Simulation summary

- 4H-copper: DFT (PBE) density of states within about 0.4 eV of the Fermi level 0.313 states/eV per atom
- ZrSnS2Se2, Cl_Se in a sheet, 25% Cl substitution: DFT (PBEsol) (remark: doubtful) density of states within about 0.4 eV of the Fermi level 0.185 states/eV per atom
- vanadium niobium oxide VNbO4 (F222): r2SCAN meta-GGA density of states within about 0.4 eV of the Fermi level 0.390 states/eV per atom, spin polarisation near the Fermi level 91.33 %, largest spin moment on one atom 1.813 μB
- PdTa2TeS2Se3, nanosheet: DFT (PBEsol) density of states within about 0.4 eV of the Fermi level 0.175 states/eV per atom
- IrPd (P4/mmm): r2SCAN meta-GGA density of states within about 0.4 eV of the Fermi level 1.250 states/eV per atom, Drude plasma energy (mean over directions) 7.766 eV, Drude plasma energy (in the basal plane) 7.884 eV, Drude plasma energy (along c) 7.525 eV, resistivity times mean free path, ρλ (mean over directions) 4.937 10⁻¹⁶ Ω m², resistivity times mean free path, ρλ (in the basal plane) 4.988 10⁻¹⁶ Ω m²
- TiVNb2O8 (Immm): DFT (PBE) density of states within about 0.4 eV of the Fermi level 0.473 states/eV per atom, spin polarisation near the Fermi level 55.26 %, largest spin moment on one atom 1.448 μB, energy of mixing from VNbO4 and TiNbO4 in the Cmmm structure -9.633 meV/atom
- AgCu2Sn intermetallic (P21/m): RPBE density of states within about 0.4 eV of the Fermi level 0.243 states/eV per atom
- hafnium zirconium nitride Hf3Zr2N5 (R-3m), neutral Hf_Zr, 30-site supercell: AM05 density of states within about 0.4 eV of the Fermi level 0.294 states/eV per atom